Calculations on BaFe4Sb12 (Im-3) with hybrid DFT (HSE06) yield a mean density of states in a window of roughly ±0.4 eV centred on EF of 0.310 states/eV per atom, a spin polarisation in the vicinity of the Fermi level of 26.19 % and a largest single-site spin moment (m_max) of 1.946 Bohr magnetons.
With DFT (r2SCAN), we obtain for As substituting for S (site 1 of 4) in In3GaS4 (P2/m) (1 in 16) a lattice parameter along the a axis of 4.637 Å, a lattice parameter b of 3.907 Å, a unit-cell parameter c of 20.95 Å, a ⟨dNN⟩ (dopant site, 3-fold coordination) of 2.655 Å and a ΔV_atom/V_atom of -1.342 %.
Calculations on HgZn₂S₂Se(112̄0) (R3m, rhombohedral) (slab thickness = 9.8 Å) with r²SCAN+D3(BJ) yield a surface energy of 0.4 J/m².
Calculations on the (11-20) surface of Fe2Co2Ni (R3m) (4.9 Å film) with HSE12s yield a workfunction of 3.8 eV.
Calculations on Sr₂Pd₂Ga(100) (C2/c, monoclinic) (slab thickness = 9.8 Å) with WC yield a workfunction of 1.6 eV.
Calculations on ZnIn₆P₅As₂ (C2, monoclinic) (close dopant pair) with DFT (PBEsol) (remark: doubtful) yield a pair binding energy (negative = bound) of 0.124 eV.
With DFT (PBEsol), we obtain for Zr₂N₂O(110) (C2/m, monoclinic) (slab thickness = 11.7 Å) a valence band maximum below the vacuum level of 4.9 eV.
With DFT (PBEsol), we obtain for Ir substituting for Co (site 2 of 4) in Mg3HfCo8 (P3m1) (1 in 24) a lattice parameter along the a axis of 4.756 Å, a unit-cell parameter c of 7.864 Å, a ⟨dNN⟩ (dopant site, 6-fold coordination) of 2.468 Å and a ΔV_atom/V_atom of 1.109 %.
Calculations on UWB₄ (Cmmm, orthorhombic) with DFT (r2SCAN) yield a mean density of states in a window of roughly ±0.4 eV centred on EF of 0.476 states/eV per atom and a spin polarisation in the vicinity of the Fermi level of 27.58 %.
Calculations on Ag₁₂Al₅Ga (P6̄2m, hexagonal) with PET-OMat-S (machine-learned potential) yield a formation energy from the elements of -0.1 eV/atom.
With r²SCAN+D3(BJ)-ATM, we obtain for a neutral Ga-on-Sb antisite (next to 2 Al and 2 Ga) in Ga3AlSb4 (C2221) (32-atom cell, from the pure elements) a formation energy of 1.8 eV.
Calculations on a Ni-on-Cr substitution (Ni_Cr) in Y₂CrFe (R3m, rhombohedral) (1 of 7 replaced) with r²SCAN+rVV10 yield a mean density of states in a window of roughly ±0.4 eV centred on EF of 1.022 states/eV per atom.
Calculations on Ta₄W₃Mo₄(110) (C2/m, monoclinic) (slab thickness = 8.9 Å) with PET-OMAD-S (machine-learned potential) yield a surface energy of 3.2 J/m².
Calculations on a nanosheet of ScBi₂SbTe₆ (Pm, monoclinic) (1L) with MGGAC (remark: doubtful) yield a valence band maximum below the vacuum level of 5.7 eV.
With DFT (PBEsol), we obtain for the (010) surface of NiSn2 (Pnma) (6.0 Å film) a theoretical band-gap energy of 0.0 eV.
Calculations on Mg₂Cd₂TeSe₃ (C2, monoclinic) with DFT (r2SCAN) yield a polycrystalline transverse sound velocity of 1.856 km s⁻¹ and a ΘD (elastic) of 201.9 K.
Calculations on a Bi-on-Sb substitution (Bi_Sb) (next to 3 Ca, 1 Hf and 2 Zr) in Ca₂HfZrSb₄ (P2/m, monoclinic) (1 of 16 replaced) with optB88-vdW (remark: doubtful: it includes the strain energy of another functional's geometry) yield an energy of substitution of 0.6 eV.
Calculations on Ta₂Co₃Au₂(0001) (R3̄m, rhombohedral) (slab thickness = 6.6 Å) with DFT (PBEsol) yield a magnetic moment per atom of 0.2 μB per atom.
Calculations on an Ag-on-Nb substitution (Ag_Nb) in NbS (niobium(II) sulfide) (P3m1, trigonal) (1 of 18 replaced) with DFT (r2SCAN) yield an energy of substitution of 2.0 eV.
With DFT (r2SCAN), we obtain for Co₂Cu₅ (I4/mmm, tetragonal) a V/N of 11 Å³/atom.
Calculations on the (112̄0) surface plane of IrB (iridium monoboride) (P6̄m2, hexagonal) (slab thickness = 10.6 Å) with hybrid DFT (HSE06) yield a workfunction of 5.4 eV.
With hybrid DFT (HSE06), we obtain for Cd substituting for Mg in MgCN2 (R-3m) (1 in 8) a theoretical widest gap in the density of states around EF of 4.400 eV and a theoretical E_LUMO − E_HOMO of 4.400 eV.
With DFT (r2SCAN), we obtain for a neutral Ca vacancy in CaCO3 (P-1) (30-atom cell) a net spin magnetization integrated over the cell of 2 Bohr magnetons and a largest single-site spin moment (m_max) of 0.239 Bohr magnetons.
With MACE-MPA-0 (machine-learned potential), we obtain for neutral antisite vanadium on the Ni sublattice in V₂CoNiSi₂ (R3̄m, rhombohedral) (24-atom cell, chemical potentials of the pure elements) (remark: doubtful: it relaxed to a cell whose proportions differ from the given one's by over 8%) a formation energy of 0.8 eV.
Calculations on the neutral N interstitial (Nᵢ) in MoCo₈ (I4/mmm, tetragonal) (periodic cell with 27 atoms) with DFT (PBEsol) yield a mean density of states in a window of roughly ±0.4 eV centred on EF of 1.207 states/eV per atom, a spin polarisation in the vicinity of the Fermi level of -34.83 %, a net spin magnetization integrated over the cell of 26.12 Bohr magnetons and a largest single-site spin moment (m_max) of 1.330 Bohr magnetons.
Calculations on a neutral S vacancy defect (Vac_S) (site 4 of 4) in Mg₂Zn₃S₄Se (Cm, monoclinic) (periodic cell with 30 atoms) with RS-DDH yield a theoretical widest gap in the density of states around EF of 3.123 eV and a theoretical E_LUMO − E_HOMO of 3.123 eV.
With hybrid DFT (HSE06), we obtain for La₂ZnVO₆(112̄0) (R3̄, rhombohedral) (slab thickness = 11.1 Å) a mean nearest-neighbour (NN) spacing of 1.991 Å, a geometric slab thickness excluding atomic radii of 10.36 Å and a shortest interatomic distance of 1.761 Å.
With HSE12s, we obtain for the (010) surface of Y6GeTe3Se2 (C2/m) (12.4 Å film) (remark: doubtful: it includes the strain energy of another functional's geometry) a surface energy of 0.8 J/m².
Calculations on NiCu₂Sn₄(010) (C2/m, monoclinic) (slab thickness = 4.1 Å) with vdW-DF2 yield a theoretical band-gap energy of 0.0 eV.
With DFT (PBEsol), we obtain for MgRh₃In₂ (P3̄m1, trigonal) a stiffness matrix element C33 of 299.3 GPa, a stiffness matrix element C44 of 69.33 GPa, a Hill-averaged Poisson ratio of 0.292, a speed of sound (longitudinal, polycrystalline) of 5.191 km s⁻¹, a polycrystalline transverse sound velocity of 2.815 km s⁻¹ and a ΘD (elastic) of 373.8 K.
Calculations on an As-on-Te substitution (As_Te) (site 4 of 6) in Sc₂BiSbTe₆ (P1, triclinic) (1 of 18 replaced) with DSH yield a theoretical widest gap in the density of states around EF of 0.398 eV, a theoretical E_LUMO − E_HOMO of 0.351 eV, a net spin magnetization integrated over the cell of 1 Bohr magnetons and a largest single-site spin moment (m_max) of 0.422 Bohr magnetons.
With hybrid DFT (HSE06), we obtain for PtAl₃(100) (Pnma, orthorhombic) (slab thickness = 10.2 Å) a workfunction of 4.4 eV.